{"formula": "tetragonal ThRu₂Si₂", "sg": "I4/mmm, No. 139", "xc": "DFT (r2SCAN)", "lattice vibrational free energy at 50 K [meV/atom]": 42, "lattice vibrational free energy at 100 K [meV/atom]": 39, "lattice vibrational free energy at 200 K [meV/atom]": 24, "lattice vibrational free energy at 298 K [meV/atom]": -1, "lattice vibrational free energy at 600 K [meV/atom]": -117, "lattice vibrational free energy at 1000 K [meV/atom]": -330}
{"formula": "monoclinic Y₂Ag₂Se₃S", "sg": "Cm, No. 8", "xc": "DFT (r2SCAN)", "rms vibrational amplitude of silver along a single axis at T = 0 K [Å]": 0.052, "rms vibrational amplitude of yttrium along a single axis at T = 0 K [Å]": 0.042, "rms vibrational amplitude of selenium along a single axis at T = 0 K [Å]": 0.043, "rms vibrational amplitude of sulfur along a single axis at T = 0 K [Å]": 0.053}
{"formula": "tetragonal rubidium copper trifluoride", "sg": "I4/mcm, No. 140", "xc": "r²SCAN and HSE06", "position of the strongest infrared absorption band [1/cm]": 488, "highest infrared intensity among the vibrational modes [km/mol]": 311, "sum of IR intensities [km/mol]": 946, "wavenumber of the highest-lying longitudinal polar phonon [1/cm]": 542}
{"formula": "rhombohedral BaGe(BO₃)₂", "sg": "R-3, No. 148", "case": "temperature: 300 K", "xc": "DFT (r2SCAN)", "median mean free path of heat carriers [nm]": 37, "median velocity of the phonons responsible for heat conduction [km/s]": 3.1, "median lifetime of heat-carrying phonons [ps]": 14}
{"formula": "topaz (Al₂SiO₄F₂)", "case": "temperature: 300 K", "xc": "DFT (r2SCAN)", "phonon frequency below which 50% of the heat is carried for a grain size of 100 nm [1/cm]": 149, "phonon frequency below which 90% of the heat is carried for a grain size of 100 nm [1/cm]": 374}
{"formula": "LiInSi₂O₆ clinopyroxene", "xc": "hybrid DFT (HSE06)", "ε∞": 2.84, "optical index n": 1.68, "linear birefringence": 0.021, "below-bandgap Fresnel reflectance": 0.065, "αel [Å³ per formula unit]": 10.2}
{"formula": "orthorhombic Sc₃As₂S", "sg": "Immm, No. 71", "xc": "DFT (r2SCAN)", "dNN(Sc–S) [Å]": 2.69, "dNN(Sc–As) [Å]": 2.70}
{"formula": "monoclinic BiGaCr₂S₆", "sg": "P2₁/m, No. 11", "case": "temperature: 600 K", "xc": "DFT (r2SCAN)", "wavenumber below which vibrational modes carry 50% of the heat current [1/cm]": 77, "wavenumber below which vibrational modes carry 90% of the heat current [1/cm]": 162}
{"formula": "orthorhombic Ba₂Al₂O₅", "sg": "Imma, No. 74", "case": "electrons in the conduction band", "xc": "r²SCAN + SOC", "Seebeck coefficient (1e+18 cm⁻³ doping, 600 K) [uV/K]": -492, "Seebeck coefficient (1e+19 cm⁻³ doping, 600 K) [uV/K]": -297, "Seebeck coefficient (1e+20 cm⁻³ doping, 600 K) [uV/K]": -124}
{"formula": "hexagonal LaPdP", "sg": "P6₃/mmc, No. 194", "case": "holes in the valence band", "xc": "r²SCAN + SOC", "remark": "The undoped crystal's own electrons and holes change the coefficient by 10 μV/K or more up to 10²⁰ per cm³ at 300 K, up to 10²¹ at 600 K and up to 10²¹ at 900 K, and the second set's often at heavier doping and lower temperature too. Those values, of which some even have their sign reversed, hang on the overlap, and on giving electrons and holes the same relaxation time. r2SCAN can close a real gap. HSE06 gives these bands no gap", "Seebeck coefficient (1e+18 cm⁻³ doping, 300 K) [uV/K]": -4, "Seebeck coefficient (1e+19 cm⁻³ doping, 300 K) [uV/K]": -4, "Seebeck coefficient (1e+20 cm⁻³ doping, 300 K) [uV/K]": -3, "Seebeck coefficient (1e+21 cm⁻³ doping, 300 K) [uV/K]": 10}
{"formula": "tetragonal CuMg₂InS₄", "sg": "I-42m, No. 121", "xc": "DFT (r2SCAN)", "n (E ⊥ c)": 2.365, "refractive index nc (E ∥ c)": 2.256}
{"formula": "orthorhombic FeSeS", "sg": "Pmn2₁, No. 31", "xc": "DFT (r2SCAN)", "u_rms(S) along a at 298 K [Å]": 0.061, "b-axis RMS displacement of S at 298 K [Å]": 0.060, "square root of the c-axis mean-square displacement (MSD) of S at 298 K [Å]": 0.058}
{"formula": "cubic Pd₂Sc₂O₇", "sg": "Fd-3m, No. 227", "xc": "DFT (r2SCAN)", "rms vibrational amplitude of palladium along a single axis at T = 298 K [Å]": 0.046, "rms vibrational amplitude of scandium along a single axis at T = 298 K [Å]": 0.072, "rms vibrational amplitude of oxygen along a single axis at T = 298 K [Å]": 0.068}
{"formula": "orthorhombic InAlN₂", "sg": "Pna2₁, No. 33", "xc": "DFT (r2SCAN)", "phonon cut-off frequency ν_max [1/cm]": 801, "highest longitudinal-optic mode frequency at the Brillouin zone centre [1/cm]": 801, "⟨ωph⟩ [1/cm]": 430, "Debye temperature from the mean phonon frequency [K]": 825, "width of the largest phonon bandgap [1/cm]": 72, "zero-point energy [meV/atom]": 80.0}
{"formula": "tetragonal Ag₃SbS₄", "sg": "I-42m, No. 121", "xc": "hybrid DFT (HSE06)", "ε∞": 6.72, "optical index n": 2.59, "linear birefringence": 0.039, "below-bandgap Fresnel reflectance": 0.196, "αel [Å³ per formula unit]": 30.4}
{"formula": "monoclinic AgInTeS", "sg": "Cc, No. 9", "xc": "r²SCAN+rVV10 and r²SCAN", "elastic stiffness constant C44 [GPa]": 21.7, "elastic stiffness constant C55 [GPa]": 20.6, "elastic stiffness constant C66 [GPa]": 8.8, "elastic stiffness constant C15 [GPa]": -2.7, "elastic stiffness constant C25 [GPa]": 2.0, "elastic stiffness constant C35 [GPa]": -1.5}